{"formula": "carborundum (SiC)", "sg": "#186", "case": "Hf_Si at the (4,1) SF on (0001), 4H polytype, Zhdanov numbers counted towards the Si face, charge 0, relative to its cubic site in the bulk", "xc": "r2SCAN (VASP)", "remark": "not checked against measurements", "relative energy of the site with local cubic stacking 0.3 Å from the fault midplane on the cation-face side [eV]": 0.205, "relative energy of the site in a cubic-stacked layer 2.2 Å from the fault centre towards the anion-terminated face [eV]": 0.214, "site energy at 2.8 Å from the fault center toward the cation face (hexagonal stacking) [eV]": 0.200, "relative energy of the site in a cubic-stacked layer 4.7 Å from the fault centre towards the anion-terminated face [eV]": 0.009, "site energy at 10.4 Å from the fault center toward the cation face (hexagonal stacking) [eV]": 0.231}
{"formula": "elemental silicon (Si)", "sg": "#227", "case": "Al substituting for Si at an extrinsic stacking fault (ESF) on (111), charge 0, with its carrier, as in a heavily doped crystal, relative to its site in the bulk", "xc": "HSE06 on r2SCAN geometries (VASP)", "remark": "not checked against measurements; the cell has little or no gap", "relative energy of the site with local cubic stacking at a distance of 1.2 Å from the middle of the fault [eV]": -0.088, "relative energy of the site with local hexagonal stacking at a distance of 2.0 Å from the middle of the fault [eV]": -0.093}
{"formula": "gallium monoarsenide (GaAs)", "sg": "#216", "case": "Ge solute atom at an Ga lattice site, coherent TB on (111),, a rotation twin, charge +1, relative to its site in the bulk on the polar fault's lower-energy side", "xc": "HSE06 on r2SCAN geometries (VASP)", "remark": "not checked against measurements; uncertain by about 0.005 eV from the potential step across the fault", "site energy E_site in hexagonal (ABA) stacking at a distance of 1.2 Å from the central plane of the fault in the anion-face direction [eV]": -0.003, "relative energy of the site with local cubic stacking 2.0 Å from the fault midplane on the cation-face side [eV]": -0.006}
{"formula": "indium monophosphide (InP)", "sg": "#216", "case": "Ge substituting for In at an intrinsic stacking fault (ISF) on (111), charge +1, relative to its site in the bulk on the polar fault's lower-energy side", "xc": "r2SCAN (VASP)", "remark": "not checked against measurements; uncertain by about 0.005 eV from the potential step across the fault", "site energy at 0.4 Å from the fault center toward the cation face (hexagonal stacking) [eV]": 0.033, "site energy E_site in hexagonal (ABA) stacking at a distance of 3.0 Å from the central plane of the fault in the anion-face direction [eV]": 0.054, "relative energy of the site with local cubic stacking 3.9 Å from the fault midplane on the cation-face side [eV]": -0.001, "relative energy of the site with local cubic stacking 10.7 Å from the fault midplane on the cation-face side [eV]": 0.000}
{"formula": "boron monoarsenide (BAs)", "sg": "#216", "case": "S solute atom at an As lattice site, coherent TB on (111),, a rotation twin, charge +1, relative to its site in the bulk on the polar fault's lower-energy side", "xc": "HSE06 on r2SCAN geometries (VASP)", "remark": "not checked against measurements; uncertain by about 0.005 eV from the potential step across the fault", "site energy at 1.1 Å from the fault center toward the cation face (hexagonal stacking) [eV]": 0.054, "relative energy of the site in a cubic-stacked layer 1.7 Å from the fault centre towards the anion-terminated face [eV]": 0.005, "relative energy of the site in a cubic-stacked layer 4.5 Å from the fault centre towards the anion-terminated face [eV]": -0.002}
{"formula": "InSb", "sg": "F-43m", "case": "B on In's site at the intrinsic stacking fault on (111), charge 0, relative to its site in the bulk", "xc": "r2SCAN (VASP)", "remark": "not checked against measurements; the reference site may not be converged", "site energy at 0.5 Å from the fault center toward the cation face (hexagonal stacking) [eV]": 0.041, "site energy E_site in hexagonal (ABA) stacking at a distance of 3.3 Å from the central plane of the fault in the anion-face direction [eV]": 0.064, "relative energy of the site with local cubic stacking 4.3 Å from the fault midplane on the cation-face side [eV]": 0.002, "relative energy of the site in a cubic-stacked layer 7.1 Å from the fault centre towards the anion-terminated face [eV]": 0.024}
{"formula": "gallium monophosphide (GaP)", "sg": "#216", "case": "Bi substituting for P at an intrinsic stacking fault (ISF) on (111), charge 0, relative to its site in the bulk", "xc": "HSE06 on r2SCAN geometries (VASP)", "remark": "not checked against measurements", "site energy E_site in hexagonal (ABA) stacking at a distance of 0.4 Å from the central plane of the fault in the anion-face direction [eV]": -0.047, "site energy at 2.8 Å from the fault center toward the cation face (hexagonal stacking) [eV]": -0.039}
{"formula": "gold (Au)", "sg": "#225", "case": "interstitial C atom at an intrinsic stacking fault (ISF) on (111), relative to its lowest site in the bulk", "xc": "r2SCAN (VASP)", "remark": "not checked against measurements", "relative energy of the site adjacent to 6 gold atoms at a distance of 0.0 Å from the middle of the fault [eV]": -0.250, "relative energy of the site adjacent to 4 gold atoms at a distance of 0.7 Å from the middle of the fault [eV]": -0.041, "relative energy of the site adjacent to 6 gold atoms at a distance of 2.3 Å from the middle of the fault [eV]": -0.040, "relative energy of the site adjacent to 4 gold atoms at a distance of 4.2 Å from the middle of the fault [eV]": -0.032, "relative energy of the site adjacent to 6 gold atoms at a distance of 11.9 Å from the middle of the fault [eV]": 0.213}
{"formula": "aluminium antimonide (AlSb)", "sg": "#216", "case": "Ca substituting for Al at an intrinsic stacking fault (ISF) on (111), charge -1, relative to its site in the bulk on the polar fault's lower-energy side", "xc": "HSE06 on r2SCAN geometries (VASP)", "remark": "not checked against measurements; uncertain by about 0.005 eV from the potential step across the fault", "site energy at 0.5 Å from the fault center toward the cation face (hexagonal stacking) [eV]": -0.118, "site energy E_site in hexagonal (ABA) stacking at a distance of 3.1 Å from the central plane of the fault in the anion-face direction [eV]": -0.043}
{"formula": "metallic silver (Ag)", "sg": "#225", "case": "interstitial C atom at an intrinsic stacking fault (ISF) on (111), relative to its lowest site in the bulk", "xc": "r2SCAN (VASP)", "remark": "not checked against measurements", "relative energy of the site adjacent to 6 silver atoms at a distance of 0.0 Å from the middle of the fault [eV]": -0.181, "relative energy of the site adjacent to 6 silver atoms at a distance of 2.4 Å from the middle of the fault [eV]": -0.089, "relative energy of the site adjacent to 6 silver atoms at a distance of 4.8 Å from the middle of the fault [eV]": 0.001}
{"formula": "aluminium (Al)", "sg": "#225", "case": "Cu substituting for Al at an intrinsic stacking fault (ISF) on (111), relative to its site in the bulk", "xc": "PBEsol on rescaled r2SCAN geometries (VASP)", "remark": "not checked against measurements", "relative energy of the site with local hexagonal stacking at a distance of 1.2 Å from the middle of the fault [eV]": 0.045, "relative energy of the site with local cubic stacking at a distance of 3.5 Å from the middle of the fault [eV]": 0.042, "relative energy of the site with local cubic stacking at a distance of 5.8 Å from the middle of the fault [eV]": -0.022}
{"formula": "germanium (Ge)", "sg": "#227", "case": "N substituting for Ge at an extrinsic stacking fault (ESF) on (111), charge +1, relative to its site in the bulk", "xc": "PBEsol on rescaled r2SCAN geometries (VASP)", "remark": "not checked against measurements", "relative energy of the site with local cubic stacking at a distance of 1.2 Å from the middle of the fault [eV]": -0.002, "relative energy of the site with local hexagonal stacking at a distance of 2.0 Å from the middle of the fault [eV]": -0.030, "relative energy of the site with local cubic stacking at a distance of 5.3 Å from the middle of the fault [eV]": -0.025}